Calculated properties

When GeO$_{6}$TeTl$_{2}$ [R3, no. 146] is calculated with r2SCAN+rVV10, the cell volume per atom is 16.4 Å³ per atom.
We ran r2SCAN+U+rVV10 on Cl$_{6}$Cu$_{2}$KMn [C2/c, no. 15] and found that its J$_{s}$ is 0.19 T and its spin polarization of the density of states at the Fermi level is 100 %.
When CaMn2Sb2 [P-3m1] is calculated with r2SCAN+rVV10, the electron band mass is 0.89 m₀.
We ran r²SCAN on AgFe$_{4}$Nb [F$\bar{4}$3m, no. 216] and found that its minimum Fe–Fe interatomic distance is 2.41 Å, its distance between the nearest niobium and iron atoms is 2.85 Å and its distance between the nearest iron and silver atoms is 2.86 Å.